We ran PBEsol on a rock-salt TiN(110) slab (film thickness 8.9 Å) and found that its mean density of states in a window of roughly ±0.2 eV centred on EF is 0.379 states/eV per atom.
We ran PET-OMAD-S (machine-learned potential) on a MgBC(11-20) slab (space group P-6m2) (film thickness 4.3 Å) and found that its surface energy per unit area is 1.72 J m-2.
We ran r2SCAN on Cd3S2Te (space group P-3m1) and found that its computed band gap is 0.00 eV.
When In (space group I4/mmm) is calculated with PBE, the mean density of states in a window of roughly ±0.2 eV centred on EF is 0.469 states/eV per atom and the Fermi velocity averaged over the Fermi surface is 14.42 10⁵ m/s.